At the ωB97X-D3(BJ) level, gaseous MnH(CO)4⁺ (quartet, cation of: tetracarbonylhydridomanganese) (remark: a ground state's spin is unsure) shows a lowest integrated Hirshfeld spin density on a single carbonyl ligand of 0.03 and a highest CO ligand spin population (Hirshfeld) of 0.09.